{"compound": "SnGeSi4N8", "space_group": "Pm", "system": "+1% uniaxial strain along [100], other dimensions held", "method": "GFN1-xTB (tight binding)", "electron effective mass m* [m_0]": 1.46}
{"compound": "NaCrSe2", "space_group": "P-3m1", "method": "MGGAC", "remark": "doubtful", "electron effective mass m* [m_0]": 0.53}
{"compound": "NaLuTe2", "space_group": "R-3m", "method": "r2SCAN", "electron effective mass m* [m_0]": 0.44}
{"compound": "LiAcFeH6", "space_group": "P3m1", "method": "mBEEF", "electron effective mass m* [m_0]": 1.06}